scandium chromium oxide (ScCrO4) (space group No. 63) was studied in r²SCAN+rVV10, where its DOS near EF (about ±0.4 eV) equals 0.354 states/eV per atom, its spin polarization P close to the Fermi level equals 99.98 % and its largest atomic spin magnetic moment equals 0.850 Bohr magnetons.
Bi on the Ca site in strontium calcium niobium oxide (SrCaNb2O6) (space group No. 121) (1/4 substitution) was studied in SG4, where its DOS near EF (about ±0.4 eV) equals 0.333 states/eV per atom.
Within DFT-r2SCAN, Pd6Te5S (space group R32) is found to have a DOS near EF (about ±0.4 eV) of 0.518 states/eV per atom and a mixing enthalpy with respect to P63/mmc PdTe and P63/mmc PdS of 24.34 meV atom⁻¹.
V6Pd3NiAg2 intermetallic (space group No. 12) was studied in optPBE-vdW, where its DOS near EF (about ±0.4 eV) equals 1.112 states/eV per atom.
A neutral vacancy on the Al sublattice in Ti2WAl intermetallic (space group No. 123) (supercell size: 32 atoms) was studied in MS-PBEl, where its DOS near EF (about ±0.4 eV) equals 0.740 states/eV per atom.
Within DFT-r2SCAN, neutral H in an interstitial position in RhPd8 intermetallic (space group No. 139) (supercell size: 27 atoms) is found to have a DOS near EF (about ±0.4 eV) of 1.651 states/eV per atom.
Y2Au2Si3 (space group P21/m) was studied in vdW-DF2, where its DOS near EF (about ±0.4 eV) equals 0.290 states/eV per atom.
A neutral Bi-on-As antisite in calcium bismuth arsenide (Ca2BiAs) (space group No. 123) (supercell size: 32 atoms) was studied in DFT (LDA), where its DOS near EF (about ±0.4 eV) equals 0.393 states/eV per atom.
Within DFT-HSE06, a neutral Ge vacancy in La2AuGe (space group P21/m) (32-atom cell) is found to have a DOS near EF (about ±0.4 eV) of 0.785 states/eV per atom.
Within DFT-PBEsol, a neutral Ag vacancy in BaAgBi (space group P-6m2) (24-atom cell) is found to have a DOS near EF (about ±0.4 eV) of 0.375 states/eV per atom.
Within DFT-PBEsol, Au on the Pd site (4-fold site) in calcium magnesium palladium arsenide (Ca2MgPd3As4) (space group No. 115) (1/12 substitution) is found to have a DOS near EF (about ±0.4 eV) of 0.357 states/eV per atom.
A neutral Zr-on-Se antisite (site 2 of 4) in Zr2TiS2Se4 (space group No. 156) (supercell size: 36 atoms) was studied in rVV10 (remark: doubtful: a label or description may not fit the structure that was computed), where its DOS near EF (about ±0.4 eV) equals 0.544 states/eV per atom.